Formula	Space group	Method	Result
Ba₃Ga₄O₉	P1̄	r²SCAN	average Bader volume of Ba 26.4 Å³; average Bader volume of Ga 9.1 Å³; average Bader volume of O 16.9 Å³
Ir₆Ga₃Sn₂B₂	P6̄2m	r²SCAN	L* 74; CIELAB a* 0.00; CIELAB b* 5; chroma (C*_ab) 5